First-principles data

Formula; Case; Theory; Remark; Result
amorphous phase of In-Ga-Zn-O with 1:3:6 cation stoichiometry; "O atom (bonded to 4 Zn; 3.19 Å from the defect) at an O vacancy holding one H (charge +1; as H on metal; the missing O was bonded to 1 Ga and 3 Zn; nearest metals Zn at 1.7 Å, Zn at 2.1 Å, Ga at 2.7 Å, Zn at 2.7 Å and Ga at 3.5 Å)"; LAK on r²SCAN geometries; "such values missed their lab check; a learned potential made the glass"; oxygen-17 quadrupolar coupling C_Q 1.53 MHz
amorphous phase of In-Ga-Zn-O with 1:4:1 cation stoichiometry; "O atom (bonded to 1 In and 3 Ga; 3.32 Å from the defect) at interstitial H (charge +1; as a hydroxyl; nearest metals Zn at 2.5 Å, Ga at 2.5 Å, Ga at 2.6 Å, Zn at 2.6 Å and Ga at 2.7 Å)"; LAK on r²SCAN geometries; "such values missed their lab check; a learned potential made the glass"; oxygen-17 quadrupolar coupling C_Q 3.83 MHz
amorphous phase of In-Ga-Zn-O with 5:1:3 cation stoichiometry; "O atom (bonded to 2 In and 2 Zn; 3.45 Å from the defect) at interstitial H (charge -1; as a hydroxyl; nearest metals Zn at 2.3 Å, In at 2.6 Å, Ga at 2.8 Å, In at 2.9 Å and Zn at 3.0 Å)"; LAK on r²SCAN geometries; "such values missed their lab check; a learned potential made the glass; it may ionize in a larger cell; metals trap two of the electrons, and in HSE06 such forms are almost never as stable as charge +1; the sign means little, as η is near 1"; oxygen-17 quadrupolar coupling C_Q 0.64 MHz
amorphous phase of In-Ga-Zn-O with 3:2:1 cation stoichiometry; "O atom (bonded to 1 In, 1 Ga and 1 Zn; 3.08 Å from the defect) at interstitial H (charge -1; as H on metal; nearest metals Zn at 1.8 Å, In at 1.9 Å, Ga at 2.6 Å, Ga at 3.0 Å and In at 3.0 Å)"; r2SCAN; "such values missed their lab check; a learned potential made the glass; usually not the lowest form at this charge"; "oxygen-17 quadrupolar coupling C_Q -3.37 MHz; quadrupolar asymmetry 0.69"